| formula | symmetry | system | functional | result |
|---|---|---|---|---|
| Sr2Cu4ZnSi3 | P-4m2 | Sr_i⁰, 30-atom host supercell | DFT (r2SCAN) | largest displacement magnitude among host-lattice atoms 1.155 Å |
| LaCoSi3 | I4mm | (100) surface, slab thickness = 8.3 Å | DFT (PBEsol) | DOS near E_F (about ±0.2 eV) 0.527 states/eV per atom |
| Pt3Ag | C2/m | Pt_Ag⁰, 36-atom host supercell | DFT (r2SCAN) | mean radial displacement of the defect's first coordination shell (positive outward) -0.012 Å; largest displacement magnitude among host-lattice atoms 0.033 Å |
| ZrNi8Zn3 | P3m1 | V_Ni⁰ (site 1 of 4), 36-atom supercell, referenced to the pure elements | SevenNet-0 (machine-learned potential) | formation energy 1.12 eV |